Cs4Ta7Se14 in P-6 by r2SCAN meta-GGA -> E_surf for the lowest-energy termination of the most easily formed face 0.19 J m-2
zirconium nickel silicide (ZrNiSi) in No. 216 by r2SCAN meta-GGA -> rigidity modulus 91 GPa, elastic modulus 228 GPa
MgInSbTe in Pmn21 by r2SCAN meta-GGA -> computed minimum vertical gap between the valence and conduction bands 1.23 eV
MnTiO4 in P-421m by r2SCAN+U -> magnetization M 0.0 μ_B/atom
copper aluminum oxide (CuAlO2) in No. 92 by HSE06 hybrid DFT -> computed minimum vertical gap between the valence and conduction bands 3.01 eV, density 4.29 g/cc, signed distance to the hull of all other phases (positive above) 142 meV/atom; vs experimental value: CuAlO2 (rhombohedral, R-3m): density = 5.104 g/cm³ (X-ray)
Ta2MoO6 in C2/m by r2SCAN+U -> largest site-resolved magnetic moment 2.40 Bohr magnetons, saturation magnetization 0.00 T, energy gain of the FM state over the most stable alternative spin configuration -2.1 meV per magnetic atom
AuAs11S12Br12 in No. 1 by HSE06+D3 -> mean atomic volume 24 Å^3/atom
MgBeAsN3 in No. 9 by HSE06 hybrid DFT -> computed minimum vertical gap between the valence and conduction bands 4.97 eV, computed band gap in the presence of spin-orbit coupling 4.97 eV, density 4.13 g/cc, signed distance to the hull of all other phases (positive above) 54 meV/atom
lead palladium molybdenum oxide (Pb2PdMoO6) in No. 11 by r2SCAN+rVV10 -> formation enthalpy -1.5 eV atom⁻¹
ilmenite-type MgSnO3 by r2SCAN meta-GGA -> formation enthalpy -2.3 eV atom⁻¹
titanium molybdenum nitride (Ti8Mo3N12) in No. 12 by r2SCAN meta-GGA -> density 6.15 g/cc, signed distance to the hull of all other phases (positive above) 58 meV/atom, atomisation energy per atom 6.34 eV atom⁻¹, density of states at the Fermi energy 0.35 per eV per atom
ordered W0.5Mo0.5Pt2 in No. 47 by r2SCAN meta-GGA -> density 19.38 g/cc, signed distance to the hull of all other phases (positive above) 0 meV/atom, atomisation energy per atom 6.42 eV atom⁻¹, density of states at the Fermi energy 0.57 per eV per atom